First-principles data

C dangling-bond center (C occupying an outermost-layer Si site, three back bonds to C) near the interface in model 4 of SiO2 on the (0001) and (000-1) faces of 4H-SiC, 0.9 Å into the 4H-SiC from interface 1, the Si face, (0001), of 4H-SiC against SiO2, total charge 0, reaction: C• + H2S → C-SH + H by r²SCAN+rVV10 (remark: one path at one site in one model; the released atom ends up bonded, not free; not checked against measurements) → EIS − E(DB⁰) − E(H2S, gas) 0.77 eV, ETS relative to neutral DB + H2S(g) 1.77 eV, EFS relative to neutral DB + H2S(g) -0.50 eV